As measured, VCo2Sn (Fm-3m) has a saturation moment per atom of 0.302 μB (L2_1 Heusler). At the WC level, VCo2Sn (Fm-3m) shows a magnetic moment per atom of 0.74 μB/atom.